Calculated properties

crystal & space group & system & functional & remark & result \\
\hline
Ti$_{2}$ZnSi & Pmmm, no. 47 & (110) slab, d$_{slab}$ = 8.9 Å & PBE & doubtful: it includes the strain energy of another functional's geometry & surface energy 1.5 J/m2 \\
YRe$_{2}$SiC & Cmcm, no. 63 & - & MACE-MPA-0 (machine-learned potential) & - & energy of formation -0.5 eV/atom \\
Te$_{5}$Se & C2, no. 5 & (100) slab, d$_{slab}$ = 5.8 Å & PBE & - & ionization energy 5.5 eV \\
BiSbS$_{3}$ & P$\bar{1}$, no. 2 & $\mathrm{S_{Sb}}^{0}$, 30-site supercell, all Δμ = 0 relative to the elemental phases & PBEsol+D3(BJ) & doubtful: it includes the strain energy of another functional's geometry & defect formation energy 1.4 eV \\
BiVS$_{2}$Se$_{2}$ & Pm, no. 6 & two-dimensional crystal, layer count 1 & PBE+D3(BJ) & - & mean distance to the nearest neighbour 2.458 Å; height between the outermost atoms 3.108 Å; lattice constant a 3.587 Å; lattice constant b 6.776 Å \\
Si$_{3}$C & Imm2, no. 44 & (110) slab, d$_{slab}$ = 16.1 Å & r2SCAN & - & density of states within about 0.2 eV of the Fermi level 0.155 states/eV per atom \\
normal spinel Mg$_{2}$TiO$_{4}$ & - & $\mathrm{Vac_{Ti}}^{0}$, 28-atom supercell & LDA & - & net spin moment of the cell 4 μB; largest spin moment on one atom 0.818 μB \\
chalcopyrite CuGaSe$_{2}$ & - & (110) slab, d$_{slab}$ = 4.0 Å & PBE & doubtful: it includes the strain energy of another functional's geometry & surface energy 0.3 J/m2 \\
TaW3S8 & Pmm2 & In substituting for W (site 3 of 3), 1 in 6 & r2SCAN+D3(BJ) & - & density of states within about 0.4 eV of the Fermi level 0.417 states/eV per atom \\
B2 MnZn & - & $\mathrm{Au_{Zn}}$, 1 of 16 replaced & PBE & - & density of states within about 0.4 eV of the Fermi level 0.585 states/eV per atom; net spin moment of the cell 0.000 μB; largest spin moment on one atom 3.359 μB \\
GaAl$_{6}$N$_{7}$ & R3m, no. 160 & - & MACE-MPA-0 (machine-learned potential) & - & elastic constant C44 98.37 GPa; Poisson's ratio (Hill average) 0.259; Vickers hardness (empirical estimate) 17.08 GPa \\
CuFeTi2O6 & R3 & neutral Ti vacancy (site 1 of 2), 40-atom cell & PBEsol & - & mean outward shift of the defect site's first shell of neighbours 0.219 Å; largest shift of a host atom 0.327 Å \\
ZrTa5C6 & P-3m1 & B substituting for C (site 1 of 3), 1 in 24 & PBEsol & - & density of states within about 0.4 eV of the Fermi level 0.289 states/eV per atom \\
YPdAl & P31m & neutral Pd vacancy (next to 3 Al and 6 Y), 27-atom cell, from the pure elements & r2SCAN & - & defect formation energy 2.3 eV \\
Ga$_{2}$SbAs & Pmm2, no. 25 & $\mathrm{Vac_{Ga}}^{0}$ (next to 1 As and 3 Sb), 24-site supercell, all Δμ = 0 relative to the elemental phases & LDA & doubtful & defect formation energy 2.0 eV \\
In & - & (111)-oriented film, thickness ≈ 9 Å, W substituted for the outermost In & PBEsol & - & mean distance to the nearest neighbour 2.816 Å; height between the outermost atoms 6.515 Å; distance from a replaced site to the nearest atom of the rest of the film 2.684 Å \\